Computed values

With PBEsol, we obtain for ordered Cd$_{2}$Sn$_{0.5}$Si$_{0.5}$O$_{4}$ in F$\bar{4}$3m, no. 216 a calculated band gap E$_{g}$ of 0.58 eV.
With PBE+D3(BJ), we obtain for a niobium atom occupying a molybdenum lattice site (Nb$_{Mo}$) in SnMoS$_{4}$ in P$\bar{6}$m2, no. 187 (1 out of 4) a calculated gap between the highest occupied and lowest unoccupied levels of 0.000 eV.
Calculations on YCoO$_{3}$(11$\bar{2}$0) surface in R$\bar{3}$c, no. 167 (8.0 Å thick layer) with PBEsol (remark: doubtful: the gap is so narrow that the bands may be crossed or inverted) yield a calculated minimum direct energy gap of 0.122 eV.
With HSE03, we obtain for a two-dimensional structure of ordered SnS$_{0.5}$Se$_{0.5}$ in P2$_{1}$/m, no. 11 (2 ML) a CBM depth below vacuum of 3.49 eV.
With PBEsol, we obtain for ordered Cs$_{0.75}$Rb$_{0.25}$BaI$_{3}$ in Pm, no. 6 a harmonic mean of the directional hole effective masses of 1.024 m_e and a CsBaI$_{3}$–RbBaI$_{3}$ mixing energy (Pnma endmembers as reference) of 0.283 meV/atom.
Calculations on a thin (111)-oriented layer of LaH$_{2}$ (thickness of about 10 Å, with substitution of the outermost H by I) with PBEsol yield a vertical height h between the lowest and highest atoms of 10.76 Å and a distance from a substituted site to the nearest host atom in the film of 3.188 Å.
With rSCAN, we obtain for ReSnS2Te2 in Imm2 (remark: doubtful: it includes the strain energy of another functional's geometry) a formation enthalpy of -0.27 eV/atom.
Calculations on a (0001)-oriented surface of RbMo₃Te₃ in P6₃/m (11.4 Å film) with PBE yield a work function of 4.22 eV.
Calculations on a thin (010)-oriented layer of TiSi (thickness of about 8 Å, with substitution of the outermost Ti by Zr) with r2SCAN yield a calculated band gap E$_{g}$ of 0.00 eV.
Calculations on Mo(110) surface in Im$\bar{3}$m, no. 229 (17.9 Å thick layer) with r2SCAN+rVV10 yield a DOS near E$_{F}$ (about ±0.2 eV) of 0.710 states/eV per atom.
Calculations on MgSiO$_{3}$(001) surface in C2/m, no. 12 (5.5 Å thick layer) with revPBE yield an ionization potential (IP) of 6.21 eV.
With MACE-MPA-0 (machine-learned potential), we obtain for BeFeCo$_{2}$ in Fm$\bar{3}$m, no. 225 a formation enthalpy of -0.16 eV/atom.
With PBE, we obtain for vacancy-ordered double perovskite Cs$_{2}$PtI$_{6}$(111) surface (19.5 Å thick layer) (remark: doubtful: it includes the strain energy of another functional's geometry) a surface formation energy of 0.05 J/m2.
Calculations on zinc-blende Si$_{0.5}$Ge$_{0.5}$(110) surface in F$\bar{4}$3m, no. 216 (9.8 Å slab, dangling bonds saturated with H) with revPBE yield a CBM depth below vacuum of 3.33 eV.
Calculations on ordered PbS$_{0.5}$Se$_{0.5}$(11$\bar{2}$0) surface in R$\bar{3}$m, no. 166 (8.6 Å thick layer) with HSE06 yield a CBM depth below vacuum of 3.24 eV.
With EAM (force field), we obtain for a neutral monovacancy (V$_{W}$) in W in Im$\bar{3}$m, no. 229 (vs. pure elements, 32 atoms/cell) a defect formation energy of 3.58 eV. In the lab, W (bcc, Im-3m) shows a vacancy formation energy of 3.5 eV (monovacancy, positron annihilation).